DFT results

Formula  Symmetry  System  Method  Result
NbTa$_{5}$C$_{6}$  C2/m  Pt in dilute solid solution  r2SCAN meta-GGA  enthalpy of solution of Pt 3.30 eV; solution energy of Pt at the solubility limit 4.02 eV; lattice volume change per dissolved platinum atom 15.1 Å3
ilmenite-type manganese metastannate  -  (0001) face  the study of adsorption in HSE06+D4 (starting from r2SCAN's structures)  OH adsorption energy (HSE06+D4) 0.68 eV